Calculated properties

DFT (r2SCAN) gives Zr2Cu2GeSiP2 (space group P-4m2) a volume of 15.4 Å^3/atom.